Computed values

Task: estimate the HSE06 result for the Nb_{Zr}–Sc_{Zr} center in baddeleyite (ZrO2) (charge +1, spin 1/2, about C1 symmetry, nucleus: Sc with 7 O at 2.12 to 2.31 Å, part of the defect, 2.2 Å from the atom with the most spin) (remark: transition-metal guests' couplings missed their lab check; a lower, rearranged state exists).
Answer: isotropic ⁴⁵Sc hyperfine coupling a -12.2 MHz and axial ⁴⁵Sc hyperfine coupling b (A∥ = a + 2b) 0.60 MHz

Task: estimate the rev-vdW-DF2 result for the reaction SiCl2SiCl3* → SiCl3* + SiCl2* on Si/Ti-terminated Ti5Si3(0001) (remark: the program warned about an electronic state).
Answer: Si-Si distance in the transition state (breaking bond) 2.65 Å, magnitude of the transition state's imaginary frequency (rigid slab) 60 cm-1, net Bader charge on the adsorbate in the transition state -1.10 e and zero-point correction to the forward barrier -0.02 eV

Task: estimate the transition-state theory on PBEsol with r2SCAN+rVV10's prefactor result for a lone Nb ad-atom on Ag(111) (remark: the same calculation in r2SCAN+rVV10 missed its lab check on barriers; only a scale, as the barrier is under 3 kT).
Answer: rate per path of hopping in the easiest direction (25 °C) 6.2e+11 s⁻¹, rate per path of hopping in the easiest direction (100 °C) 7.3e+11 s⁻¹, rate per path of hopping in the easiest direction (250 °C) 8.8e+11 s⁻¹ and rate per path of hopping in the easiest direction (400 °C) 9.7e+11 s⁻¹

Task: estimate the DD-r2SCAN result for the Sn_{Ga}–v_{Zn} center in InGaZnO4 (P2/m, #10) (with its cations ordered, net spin 1 μB at charge +2 and 0 μB at charge +1) (remark: one charge is never the lowest (negative U); such values missed their lab check).
Answer: emission width at 0 K (electron capture at charge +2) 0.59 eV